DFT-r2SCAN predicts that Zn4Ga in C2/m (remark: metallic, and in good metals electrons carry most of the heat) has a Pugh ratio (K/G) of 2.93, a vl of 3.84 km/s, a sound velocity vT (shear mode) of 1.86 km/s, an average acoustic velocity of 2.09 km/s, a Debye temperature of 250 K and a minimum lattice thermal conductivity κ_min of 0.68 W m-1 K-1.